First-principles data

With r²SCAN, on the structure from r²SCAN+rVV10, we obtain for Hg2O (space group P-1) an electronic permittivity in r2SCAN of 9.93. With r²SCAN, on the structure from r²SCAN+rVV10, we obtain for CsCuS (space group Cmcm) an electronic permittivity in r2SCAN of 4.02. Calculations on Hg3IBr5 (space group Cc) with r²SCAN, on the structure from r²SCAN+rVV10 yield an electronic permittivity in r2SCAN of 4.32. With r²SCAN, on the structure from r²SCAN+rVV10, we obtain for NaAs2F7 (space group Imm2) an electronic permittivity in r2SCAN of 2.43. With r²SCAN, on the structure from HSE06+D3, we obtain for LaBiS3 (space group Pnma) an electronic permittivity in r2SCAN of 9.68. With r²SCAN, on the structure from HSE06, we obtain for CaTaF7 (space group Imma) an electronic permittivity in r2SCAN of 1.70. Calculations on Tl2Cu2TiS4 (space group P42/mcm) with r²SCAN, on the structure from r²SCAN+rVV10 yield an electronic permittivity in r2SCAN of 8.09. With r²SCAN, on the structure from r²SCAN+rVV10, we obtain for PtBrCl (space group P-1) an electronic permittivity in r2SCAN of 5.94. With r²SCAN, on the structure from r²SCAN, we obtain for Be2PdS3 (space group P42/mmc) an electronic permittivity in r2SCAN of 7.33. With r²SCAN, on the structure from r²SCAN, we obtain for GaAl3N4 (space group P3m1) an electronic permittivity in r2SCAN of 4.47. Calculations on Si2IBr4 (space group P-1) with r²SCAN, on the structure from r²SCAN+D4 yield an electronic permittivity in r2SCAN of 3.45. Calculations on LiCuO (space group I4/mmm) with r²SCAN, on the structure from HSE06 yield an electronic permittivity in r2SCAN of 5.36. Calculations on Na2CdGeSe4 (space group I-4) with r²SCAN, on the structure from HSEsol yield an electronic permittivity in r2SCAN of 4.84. With r²SCAN, on the structure from HSE06, we obtain for YScS3 (space group Pnma) an electronic permittivity in r2SCAN of 7.22. With r²SCAN, on the structure from r²SCAN, we obtain for Li3BN2 (space group P42/mnm) an electronic permittivity in r2SCAN of 3.64. With r²SCAN, on the structure from r²SCAN, we obtain for Ag2Cd(CN)4 (space group P2/m) an electronic permittivity in r2SCAN of 3.32. Calculations on RbTaF6 (space group Fm-3m) with r²SCAN, on the structure from HSE06 yield an electronic permittivity in r2SCAN of 1.64. With r²SCAN, on the structure from r²SCAN, we obtain for NaCoS2 (space group R-3m) an electronic permittivity in r2SCAN of 9.76. With r²SCAN, on the structure from r²SCAN+rVV10, we obtain for CsAg2PS4 (space group C2) an electronic permittivity in r2SCAN of 5.01. Calculations on RaHfO3 (space group Pm-3m) with r²SCAN, on the structure from r²SCAN yield an electronic permittivity in r2SCAN of 4.40. Calculations on MgZn2P2 (space group P42/nmc) with r²SCAN, on the structure from HSEsol yield an electronic permittivity in r2SCAN of 8.89. With r²SCAN, on the structure from r²SCAN, we obtain for Mg3Hf2Nb2S8 (space group Cm) an electronic permittivity in r2SCAN of 12.27. Calculations on defect chalcopyrite CdGa2Se4 (space group I-4) with r²SCAN, on the structure from HSEsol yield an electronic permittivity in r2SCAN of 6.60. Experiment gives it an electronic permittivity of 6.7 (in the basal plane). Calculations on rock-salt MgSe (space group Fm-3m) with r²SCAN, on the structure from r²SCANh yield an electronic permittivity in r2SCAN of 5.76. As measured, it has an electronic permittivity of 5.95 (rock-salt). With r²SCAN, on the structure from r²SCAN+rVV10, we obtain for KN3 (space group C2/m) an electronic permittivity in r2SCAN of 2.51. Experiment gives KN3 (I4/mcm) an electronic permittivity of 2.3. Calculations on GaN (space group P3m1) with r²SCAN, on the structure from r²SCANh yield an electronic permittivity in r2SCAN of 5.42. When GaN (hexagonal, P63mc) is measured, the electronic permittivity is 5.35 (298 K).